DFT results

According to ωB97M-V without VV10//ωB97X-D3(BJ), gaseous LaH(OiPr)2 (name: hydridodiisopropoxolanthanum) has a dipole moment of 4.44 D.
According to ωB97M-V without VV10//ωB97X-D3(BJ), gaseous CoF(iPr-amd) (name: (N,N'-diisopropylacetamidinato)fluorocobalt) has a dipole moment of 5.73 D.
According to ωB97X-D3(BJ), gaseous Sc(Me-amd)3 (Me-amd: N,N'-dimethylacetamidinate) has a dipole moment of 1.21 D.
According to ωB97M-V without VV10//ωB97X-D3(BJ), gaseous WF5(NiPr2) (name: (diisopropylamido)pentafluorotungsten) has a dipole moment of 6.12 D.
According to ωB97X-D3(BJ), gaseous Ru(cyclo[CH2CH2CHCHCH2CHCHCH])(CO)3 has a dipole moment of 2.58 D.
At the ωB97X-D3(BJ) level, gaseous Rh(C2H5)(EtCp)I shows a dipole moment of 5.69 D.
At the ωB97X-D3(BJ) level, gaseous BBr2GeH2Br shows a dipole moment of 1.73 D.
According to ωB97X-D3(BJ), gaseous MoO2(N(CH3)2)(acac) (acac: acetylacetonate) has a dipole moment of 6.08 D.
According to rev-vdW-DF2, gaseous Fe(C16H22Si2) (C16H22Si2 has SMILES C=C([Si](C)(C)[c-]1cccc1)[Si](C)(C)[c-]1cccc1) (from the crystal with space group P21/c, Z = 4 per primitive cell) has a dipole moment of 0.19 D and a mean Fe-C bond length of 2.037 Å.
At the ωB97X-D3(BJ) level, gaseous Ta(CH3S)(CH3)3Cl shows a dipole moment of 2.49 D.
At the ωB97X-D3(BJ) level, gaseous RhH(PF3)3 shows a dipole moment of 0.25 D.
At the rev-vdW-DF2 level, gaseous W(C9H14N2)(CO)5 (C9H14N2 has SMILES C=CCN1[C-]=[N+](CC=C)CC1) (from the crystal with space group P21/c, Z = 4 per primitive cell) shows a dipole moment of 8.68 D, a lowest normal-mode frequency (harmonic) of 20 cm^-1 and a mean W-C bond length of 2.075 Å.
According to rev-vdW-DF2, gaseous Mo(C13H28N3)(NtBu)2Cl (C13H28N3 has SMILES CC(C)N=C([N-]C(C)C)N(C(C)C)C(C)C) (from a hypothetical P-1 polymorph, 2 formula units per primitive cell, isotypic with the W analogue) has a dipole moment of 4.80 D, a mean Mo-Cl bond length of 2.378 Å and a mean Mo-N bond length of 1.964 Å.
At the ωB97X-D3(BJ) level, gaseous VO(OOH)Cl2 shows a dipole moment of 2.34 D.
At the ωB97X-D3(BJ) level, gaseous Ru(OH)F4 shows a dipole moment of 1.69 D.
At the ωB97X-D3(BJ) level, gaseous InBrCl2 shows a dipole moment of 0.47 D.
At the scalar-relativistic r²SCAN level, the Hf + Hg system (two neutral atoms in free space) (lowest state identified, negative values mean the mercury end is negative) shows a dipole moment function μ(R) at R = 1 Å of -1.79 D, a dipole moment function μ(R) at R = 1.1 Å of -1.50 D, a dipole moment function μ(R) at R = 1.2 Å of -1.84 D, a dipole moment function μ(R) at R = 1.3 Å of -2.50 D, a dipole moment function μ(R) at R = 1.4 Å of -3.08 D and a dipole moment function μ(R) at R = 1.5 Å of -3.49 D.
According to ωB97X-D3(BJ), gaseous Si(N(CH3)2)3(NHNH2) has a dipole moment of 1.32 D.
According to ωB97X-D3(BJ), gaseous Rh(CH2CHCHCH2)(CH3C(O)O) has a dipole moment of 1.46 D.
At the ωB97X-D3(BJ) level, gaseous SiH(CH3)(OCH3)2 shows a dipole moment of 0.99 D.
At the rev-vdW-DF2 level, gaseous Co(C13H19N2)2 (C13H19N2 has SMILES CC(C)N=c1cccccc1[N-]C(C)C) (from the crystal with space group P-1, Z = 2 per primitive cell) shows a dipole moment of 0.06 D and a mean Co-N bond length of 1.940 Å.
At the ωB97X-D3(BJ) level, gaseous ZrClI3 shows a dipole moment of 0.46 D.
According to PBE0-D3(BJ), gaseous [Zr(vinyl)4]2 has a dipole moment of 2.47 D.
At the ωB97X-D3(BJ) level, gaseous B(CH3)2(OCH3) shows a dipole moment of 1.44 D.
According to ωB97X-D3(BJ), gaseous Ti(CH3O)(CH3)Cp2 has a dipole moment of 1.33 D.
According to ωB97X-D3(BJ), gaseous Zr(N(CH3)2)3(CH3) has a dipole moment of 1.41 D.
According to ωB97X-D3(BJ), gaseous TaH2Cp2F has a dipole moment of 3.95 D.
According to ωB97X-D3(BJ), gaseous W(CH3)5Cl has a dipole moment of 1.70 D.
According to ωB97X-D3(BJ), gaseous Mo(CH3CH2O)Cl3 has a dipole moment of 4.29 D.
At the ωB97X-D3(BJ) level, gaseous Ta((CH3)3CN)(N(CH3)2)2(OOH) shows a dipole moment of 2.39 D.
According to ωB97X-D3(BJ), gaseous MoO2(CH3CH2O)Br has a dipole moment of 3.92 D.
At the ωB97X-D3(BJ) level, gaseous Rh(CH2CHCHCH2)(CH3CH2O) shows a dipole moment of 2.28 D.